Computed values

Task: estimate the r²SCAN+rVV10 result for InS (indium(II) sulfide) in R-3m.
Answer: average on-site force constant of In 141 N/m and average on-site force constant of S 125 N/m

Task: estimate the r2SCAN result for Sr2GaSbO6 in I4/m.
Answer: average on-site force constant of Sr 115 N/m, average on-site force constant of Ga 243 N/m, average on-site force constant of Sb 617 N/m and average on-site force constant of O 192 N/m

Task: estimate the r²SCAN+U result for Ca3Mn2Si4O14 in C2/c.
Answer: average on-site force constant of Ca 111 N/m, average on-site force constant of Mn 340 N/m, average on-site force constant of Si 734 N/m and average on-site force constant of O 303 N/m

Q: What does r2SCAN give for Cu2SiSeS2 in Imm2?
A: The average on-site force constant of Cu is 68 N/m, the average on-site force constant of Si is 242 N/m, the average on-site force constant of Se is 139 N/m and the average on-site force constant of S is 184 N/m.

Q: What does r2SCAN give for La2CuN2F2 in I4/mmm?
A: The average on-site force constant of La is 154 N/m, the average on-site force constant of Cu is 172 N/m, the average on-site force constant of N is 126 N/m and the average on-site force constant of F is 65 N/m.

Task: estimate the r2SCAN result for wurtsalt ZnZrN2 in P3m1.
Answer: average on-site force constant of Zn 129 N/m, average on-site force constant of Zr 280 N/m and average on-site force constant of N 216 N/m

Q: What does r²SCAN+U give for Fe2F5·2H2O in C2/c?
A: The average on-site force constant of Fe is 260 N/m, the average on-site force constant of O is 603 N/m, the average on-site force constant of H is 282 N/m and the average on-site force constant of F is 111 N/m.

Task: estimate the r2SCAN result for Ba4Zr3O10 in I4/mmm.
Answer: average on-site force constant of Ba 95 N/m, average on-site force constant of Zr 345 N/m and average on-site force constant of O 146 N/m

Task: estimate the r²SCAN+U result for Mg6ZnCoO8 in P4/mmm.
Answer: average on-site force constant of Mg 183 N/m, average on-site force constant of Zn 152 N/m, average on-site force constant of Co 199 N/m and average on-site force constant of O 186 N/m

Q: What does r²SCAN+U give for Na2CrH2F8 in C2/m?
A: The average on-site force constant of Na is 46 N/m, the average on-site force constant of Cr is 609 N/m, the average on-site force constant of H is 220 N/m and the average on-site force constant of F is 172 N/m.

Task: estimate the r2SCAN result for alpha-silver gallate in R-3m.
Answer: average on-site force constant of Ag 142 N/m, average on-site force constant of Ga 269 N/m and average on-site force constant of O 222 N/m

Q: What does r2SCAN give for SrCaF4 in P4/mmm?
A: The average on-site force constant of Sr is 154 N/m, the average on-site force constant of Ca is 119 N/m and the average on-site force constant of F is 82 N/m.

Task: estimate the r²SCAN+U result for CoSn2O5 in Cmcm.
Answer: average on-site force constant of Co 178 N/m, average on-site force constant of Sn 420 N/m and average on-site force constant of O 225 N/m